We ran rev-vdW-DF2 on an ordered monolayer of the amine C10H6F17N (R-NH2 → RNH2*, R = 1H,1H,2H,2H-perfluorodecyl) on unmodified molybdenum (110) (Γ = 2.86 molecules nm⁻², 1/cell) (remark: not checked against measurements) and found that its reaction energy per molecule relative to the uncoated surface and gas-phase molecules (negative = favorable) is -1.86 eV, its area-normalised energy of reaction between the uncoated substrate and the vapour (negative when exothermic) is -5.3 eV/nm² and its WF of the uncoated surface is 4.85 eV.
We ran scalar-relativistic r²SCAN on a pair of neutral Al and K atoms in vacuum (lowest state found, referenced to the free atoms) (remark: not checked against measurements) and found that its interaction potential at an internuclear distance of 2.6 Å is -0.094 eV and its interaction potential at an internuclear distance of 2.8 Å is -0.400 eV.
When SiO₂ in P3₁21 (alpha-quartz form, [101̄0] tensile test, cell otherwise relaxed) is calculated with r²SCAN, the small-strain Young's modulus is 76 GPa.
When the gas-phase reaction WOBr4 → WBr4 + O is calculated with r²SCAN-D4//PBE0-D3(BJ) (remark: not checked against measurements), the BDE_298 is 590.2 kJ mol⁻¹.
We ran rev-vdW-DF2//r²SCAN+rVV10 on an inhibitor layer of pyrrole (bound by pyrrole → C4H4N* + H*, opening a bond of the surface) on a-Si₃N₄ surface bearing 4.3 NH₂ groups and 4.3 NH groups per nm² (surface cell area 1.16 nm²) (remark: r2SCAN+rVV10 missed its lab check on layers' densities and losses; one more molecule would fit; one patch of a glass that a learned potential made; sensitive to the site; the slab has a lower form; this layer may not form) and found that its number of molecules per unit area at saturation (until sites run out or further molecules gain over 1.4 eV less than the first) is 1.7 molecules per nm².
When the elementary step CHCHCCHCH* + O* → CHCHCCHC* + OH* on Ni(111) is calculated with rev-vdW-DF2, the breaking C-H bond distance at the TS is 1.37 Å, the hydrogen-oxygen distance in the activated complex (bond being formed) is 1.27 Å, the imaginary frequency of the transition state (magnitude, rigid slab) is 1561 cm^-1, the q_ads(TS), net Bader charge is -1.68 e and the zero-point energy correction to the forward activation energy is -0.16 eV.
We ran rev-vdW-DF2 on a 5-atom Mo cluster on bare GaN(10-10) (lowest form found, unreacted with the surface) (remark: the same calculation in r2SCAN+rVV10 missed its lab check; rests on an intact structure that is metastable against reacting with the surface) and found that its E_(N−1) + E1 − EN (adsorbed clusters and isolated adatom) is 2.18 eV and its binding energy relative to separate adsorbed clusters of 3 and 2 atoms (positive if bound) is 1.87 eV.
When a B_{Si} center in zircon-type HfSiO₄ (charge 0, spin 1/2, about Cs symmetry, nucleus: Si with 4 O at 1.62 to 1.63 Å, 3.2 Å from the atom with the most spin) is calculated with DD-PBE0 on HSE06 geometries, the local spin population from Voronoi analysis is 0.000 electrons.
When Al₀.₆₇Sc₀.₃₃N in the layered hexagonal phase constrained flat, with anion-site O at 12.5% and compensating cation vacancies at 4.17% of cation sites (fully relaxed Al₃₀Sc₁₆N₄₂O₆ supercell, one special quasi-random structure) is calculated with r²SCAN (remark: not checked against measurements), the lattice parameter a is 3.433 Å and the c-axis lattice parameter is 4.279 Å.
We ran rev-vdW-DF2//r²SCAN+rVV10 on the reaction O-[C6H11]* + Hf(NMe2)4 → O-Hf(NMe2)3* + [C6H11]NMe2 (Hf(NMe2)4 = tetrakis(dimethylamido)hafnium) at a full inhibitor layer of 3-hexyne (bound by hexyne + H* → C6H11*; 2.5 per nm²) on amorphous HfO₂ with 6.7 OH/nm² (surface cell area 1.19 nm²) (remark: not checked against measurements; an unconfirmed saddle; one patch of a glass that a learned potential made) and found that its ΔE‡ relative to the separated reactants is 0.85 eV and its Ea from the adsorbed state is 1.52 eV.
When planar-constrained hexagonal h-Al₀.₆₇Sc₀.₃₃N with 12.5% of the cations replaced by B (fully relaxed Al₂₆Sc₁₆B₆N₄₈ supercell, one special quasi-random structure) is calculated with r²SCAN+rVV10 (remark: not checked against measurements), the lattice parameter a is 3.359 Å and the c-axis lattice parameter is 4.462 Å.
When a C atom (in C12H10Mo; bonded to H and 2 C, and to Ru of the surface) of reacted Mo(C6H6)2 (split into C12H10Mo (on Ru) and 2 × H (on Ru)) on bare Ru(0001) (coverage 0.99 per nm²) is calculated with r²SCAN ΔSCF on r²SCAN+rVV10 geometries (remark: its lab check passed, but had no case like this; other products may be lower), the binding energy Eb of the carbon 1s level with respect to the Fermi energy after calibration to one experimental line is 284.33 eV.
We ran r²SCAN+rVV10 on initially bare anatase TiO2(101), after replacing 3.4 O per nm² by S (1.16 nm² cell) (remark: from a provisional projection) and found that its mean ICOHP of the intact Ti–O back bonds before modification, for surface Ti bonded to 1 S of the added atoms is -4.08 eV and its post-modification mean ICOHP of surviving back bonds to O at surface Ti bonded to 1 added S is -4.22 eV.
We ran r²SCAN on the nitrogen-on-oxygen substitutional defect in amorphous indium-gallium-zinc oxide (In:Ga:Zn molar ratio of 5:1:3) (charge state -1, nitride ion, bond lengths N–Ga 1.88 Å and N–In 2.09, 2.12 and 2.18 Å) (remark: a learned potential made the glass) and found that its highest harmonic vibrational frequency of the defect atoms (host fixed) is 748 cm^-1 and its Bader effective charge of that N is -1.55 e.
When WCl₅ on unpassivated NiAl(110) (undissociated, 1.08 molecules/nm²) is calculated with r²SCAN+rVV10, the surface distortion energy is 0.33 eV, the E(adsorbate in adsorbed geometry) − E(relaxed free adsorbate) is 2.54 eV, the E_int between the deformed adsorbate and surface is -5.66 eV, the Ec^nl contribution to E_ads is -0.68 eV, the ZPE change on adsorption is 0.01 eV and the top harmonic vibrational wavenumber of the adsorbate is 341 cm^-1.
We ran LC-ωPBE-D3(BJ)/SMD//B3LYP-D4 on HF-assisted hydrolysis of the Si–O bond in the SiO₂ cluster model Si(OH)₂F-OSiH₃ in aqueous solution (3 additional explicit H₂O, etchant at 1 mol L⁻¹, associative reaction path) (remark: this method missed its lab check) and found that its Gibbs free energy of activation ΔG‡ at 25 °C for the greatest climb from the reactants or any previously reached minimum is 66.1 kJ mol⁻¹ and its log10 of the reaction rate per bond in 1/s from the Eyring equation at 25 °C with 1 M etchant is 1.2.
We ran LDA on rutile TiO2 with 1 Sn for Ti in 8 formula units ((110) film clamped to the lattice of IrO2, space group P1, the ideal rutile cell's axes a ≤ b) (remark: the same calculation in r2SCAN+rVV10 missed its lab check; the cell is polar, so this may be a frozen ferroelectric's response; r2SCAN+rVV10 missed a lab check of how strain shifts anatase's soft mode; undoped rutile TiO2 comes out much too soft) and found that its soft-mode wavenumber along a is 34 cm^-1, its frequency of the soft mode polarized along b is 34 cm^-1, its soft phonon frequency for polarization along c is 34 cm^-1, its Δε_soft/ε_ion along a is 0.53, its fraction of the b-axis ionic permittivity due to the soft mode is 0.54 and its c-axis soft-mode contribution normalized to the c-axis ionic dielectric constant is 0.11.
We ran scalar-relativistic r²SCAN on a pair of neutral S and Sn atoms in vacuum (lowest-energy electronic state found) and found that its HOMO energy at 2 Å is -6.52 eV.
We ran LAK on r²SCAN geometries on an In atom (bonded to 5 O at 2.07 to 2.31 Å) in amorphous InGaZnO_x (In/Ga/Zn molar ratio 2/1/1) (melt-quench model no. 1, without defects) (remark: such values missed their lab check, which had only other elements; a learned potential made the glass) and found that its ¹¹⁵In quadrupolar coupling constant C_Q is -246 MHz.
We ran rev-vdW-DF2 on AlCl on the (110) surface of tungsten (remark: this method missed its lab check) and found that its E_ads (negative if bound) is -2.82 eV and its formation energy E_f with respect to solid aluminum and gaseous HCl and H₂ is -2.44 eV.
We ran LC-ωPBE-D3(BJ)/SMD//B3LYP-D4 on the aqueous cleavage of the Zn-O bond of Zn(OH)(H2O)2-OZn(OH)(H2O)2 (a cluster model of an oxide of In, Ga, Zn or Sn, such as IGZO or ITO) by NH2OH (by its O) (3 additional explicit water molecules, 1 M etchant, pathway in which the metal first binds the incoming group) (remark: this method missed its lab check; includes the metal's uptake of water; the metal may hold too few waters; forms with a further bridge, which can be much lower, were left out) and found that its reactant-complex free energy at 25 °C, referenced to the free reactants is -7.7 kJ mol⁻¹, its first transition-state free energy referenced to the reactants at infinite separation (zinc–oxygen bond formation, 25 °C) is 14.8 kJ mol⁻¹, its ΔG(separated reactants → intermediate) at 25 °C, with the bond still intact and a new ligand other than water on the metal is -12.2 kJ mol⁻¹, its Gibbs free energy of TS2 (Zn–O bond cleavage) relative to the separated reactants at 25 °C is 34.0 kJ mol⁻¹ and its Gibbs free energy of the product complex relative to the separated reactants at 25 °C is 11.1 kJ mol⁻¹.
We ran PBE0-D3(BJ)//ωB97X-D3(BJ) on the gas-phase dissociative ionization e⁻ + TaF5(OH2) → TaF4(OH2) + F⁺ + 2 e⁻ (remark: not checked against measurements) and found that its thermodynamic energy threshold E_thr at 0 K is 23.54 eV.
When Pt_{Si}-Oᵢ in diamond cubic Si in Fd3̄m (charge -1, spin 1/2, about Cs symmetry, nucleus: Si with 1 Pt at 2.29 Å and 3 Si at 2.32 to 2.40 Å, 2.29 Å from the atom with the most spin) is calculated with HSE06 (remark: sensitive to the k-mesh; rough, as it's sensitive to the k-mesh; the isotropic part lacks core polarization), the ²⁹Si principal hyperfine coupling constant (smallest in magnitude) is 20.3 MHz, the ²⁹Si hyperfine parameter A2 (principal values ordered by magnitude) is 21.3 MHz and the ²⁹Si A-tensor eigenvalue of greatest magnitude is 21.7 MHz.
When the gas-phase dissociative electron attachment e⁻ + V(NEtMe)3 → V(NEtMe)2⁻ + NEtMe is calculated with PBE0-D3(BJ)//ωB97X-D3(BJ) (remark: not checked against measurements), the thermodynamic energy threshold E_thr at 0 K is 2.62 eV.
We ran PBE0-D3(BJ)//ωB97X-D3(BJ) on the gas-phase dissociative ionization e⁻ + RuMeF → RuF + CH3⁺ + 2 e⁻ (remark: not checked against measurements) and found that its thermodynamic energy threshold E_thr at 0 K is 12.52 eV.
When boron-doped wurtzite GaN (2.08% of cation sites) (fully relaxed Ga₄₇BN₄₈ supercell, one special quasi-random structure) is calculated with HSE06 (remark: the same calculation in r2SCAN+rVV10 missed its lab check), the in-plane optical dielectric constant (perpendicular to c) is 5.09 and the high-frequency dielectric constant parallel to the c axis is 5.23.
When Ce-doped polar orthorhombic ZrO₂ (Pca2₁) with Ce on 6.25% of cation sites ((111)-oriented film at +2% epitaxial strain, biaxial, one Zr₃₀Ce₂O₆₄ special quasirandom structure, uniform switching through the Pbcm phase, oxygen ions passing through the cation planes) is calculated with PBEsol (remark: the same calculation in r2SCAN+rVV10 missed its lab check; real films switch at far lower fields), the theoretical intrinsic coercivity from the steepest slope of the polarization-reversal path, forward is 14.6 MV/cm and the backward intrinsic coercive field (maximum-slope estimate from the switching path) is 14.8 MV/cm.
We ran r²SCAN+rVV10 on the etch step (*Ge)(*GeF)(*Si)SiF + F2(g) → (*Ge)(*GeF)SiF2 + *SiF (F2 breaking the Si-Si back bond) on F-terminated Si₀.₅Ge₀.₅(100)-(2×1) with one F per dimer atom (Si site with initial bond lengths Si–F 1.59 Å, Si–Si 2.35 Å, Si–Ge 2.39 and 2.47 Å, cleavage of the 2.35 Å bond, 1.22 nm² surface cell) (remark: one random arrangement of the alloy) and found that its change in outward dipole moment per cell after the reaction step and removal of any gaseous product, relative to the surface before the step is -0.02 e Å.
We ran r²SCAN-D4/SMD//B3LYP-D4 on the aqueous cleavage of the Si-O bond of Si(C2H5)(OH)2-OSiH3 (a cluster model of a low-k film or a silane's monolayer) by water (helped by H3PO4) (3 additional explicit H₂O, etchant at 1 mol L⁻¹, associative reaction path) (remark: this method missed its lab check) and found that its reactant-complex free energy at 25 °C, referenced to the free reactants is 13.4 kJ mol⁻¹, its first transition-state free energy referenced to the reactants at infinite separation (silicon–oxygen bond formation, 25 °C) is 75.3 kJ mol⁻¹, its G(adduct intermediate) − G(separated reactants) at 25 °C is 69.9 kJ mol⁻¹, its G_rel of the second TS (Si–O bond rupture with 2 H transfers, 25 °C, isolated reactants = 0) is 87.2 kJ mol⁻¹ and its Gibbs free energy of the product complex relative to the separated reactants at 25 °C is 32.8 kJ mol⁻¹.
We ran r²SCAN with semicore states on an O atom (bonded to 1 In and 4 Zn at 1.97 to 2.29 Å) in In-Zn-O in the amorphous phase (In:Zn at. ratio 1:5) (melt-quench model no. 2, without defects) (remark: such values missed their lab check; a learned potential made the glass) and found that its ¹⁷O C_Q is -1.68 MHz.
We ran PBEsol + non-self-consistent spin-orbit coupling on rescaled r²SCAN geometries on Mo₃Si in Pm3̄n (remark: not checked against measurements) and found that its ballistic conductance per cross-sectional area of the bulk crystal for [100] transport at room temperature is 0.805 ×10¹⁵ S/m².
We ran transition-state theory on ωB97M-V//r²SCAN+rVV10 on the reaction C4H12NOSi* + H* → C4H13NOSi at a full inhibitor layer of bis(dimethylamino)dimethylsilane (bound by SiMe2(NMe2)2 + H* → SiC4H12N* + C2H7N; 1.8 per nm²) on amorphous Al₂O₃ with 7.2 OH/nm² (surface cell area 1.11 nm²) (remark: r2SCAN+rVV10 missed its lab check on layers' densities and losses; one patch of a glass that a learned potential made; the slab has a lower form) and found that its kB T² d ln k_fwd/dT at 250 °C is 0.43 eV, its base-10 logarithm of the forward rate constant in s⁻¹ at 250 °C is 8.8, its log10 of the backward rate constant (s⁻¹) at 250 °C is 11.9, its −kB d ln k_des/d(1/T) of the gaseous product at 250 °C is 1.30 eV and its log10 k in s⁻¹ for the product desorption step at 250 °C is 6.4.